crystal	case	theory	remark	isotropic ⁶⁹Ga hyperfine coupling a [MHz]	axial ⁶⁹Ga hyperfine coupling b (A∥ = a + 2b) [MHz]
wurtzite GaN	Tc on Ga's site, charge +2, spin 1, about C3v symmetry, nucleus: Ga with 4 N at 1.93 to 2.03 Å, 3.26 Å from the atom with the most spin, mean of 3 alike	PBEsol on HSE06 geometries	the isotropic part lacks core polarization	26.8	3.38
monoclinic gallium oxide	Sn-Li pair (SnGa–LiGa), charge +1, spin 1, on the Ga site with 4 O at a mean 1.84 Å and the Ga site with 6 O at a mean 2.00 Å, about Cs symmetry, nucleus: Ga with 4 O at 1.82 to 1.86 Å, 3.31 Å from the atom with the most spin, mean of 2 alike	r2SCAN on HSE06 geometries	the isotropic part lacks core polarization; in a test radical the isotropic part was over 25% off the all-electron value	-9.76	0.32